RPBE//rev-vdW-DF2 predicts that the surface reaction CH<sub>3</sub>CH<sub>2</sub>I* → C<sub>2</sub>H<sub>5</sub>* + I* over Rh(111) at a Me-amd coverage of 2.5 per nm² (1.57 nm² cell, Me-amd: N,N'-dimethylacetamidinate) (remark: any barrier to entering the layer is left out) has an energy of the transition state relative to the gas-phase reactant of 1.32 eV.

DFT (r2SCAN) predicts that an O atom (neighbours Zn at 1.88 Å (which has 4 O), In at 2.03 Å (5 O), In at 2.16 Å (5 O); 3.18 Å from the defect) at an O vacancy with one H 3.4 Å away (charge -1; as H on metal; the missing O was bonded to 3 In and 1 Zn; the metals nearest to the vacant site are Zn at 1.6 Å, In at 1.9 Å, In at 1.9 Å, In at 2.8 Å and In at 3.4 Å) in amorphous InZnO_x (In/Zn = 1/1) (remark: such values missed their lab check; a learned potential made the glass; it may ionize in a larger cell; metals trap two of the electrons, and in HSE06 such forms are almost never as stable as charge +1) has a quadrupole coupling C_Q of ¹⁷O of 4.74 MHz and a field-gradient asymmetry η of 0.39.

PBEsol on rescaled r2SCAN geometries gives S bound to a monovacancy in cubic Pt (platinum) (space group Fm-3m, No. 225) (S next to 8 Pt, including the vacancy's formation, S taken from S2 gas) (remark: not checked against measurements; run without spin, though r2SCAN would give the crystal moments) a solution energy (without zero-point energy) of 0.27 eV and a solution energy (with zero-point energy from r2SCAN) of 0.29 eV.

DD-PBE0 on HSE06 geometries gives a nearest-neighbor F<sub>O</sub>–F<sub>O</sub> pair in rutile (titania) (charge 0, spin 1, about C2 symmetry, nucleus: Ti with 6 O at 2.00 to 2.03 Å, with the most spin, mean of 2 alike) a net spin on the atom (in its Voronoi cell) of 0.584 electrons.